Simulation summary

## NaAsSe2 in Cc
DD-r²SCANH with spin-orbit coupling results
excess of the least direct gap over the band gap by DD-r2SCANH: 0.07 eV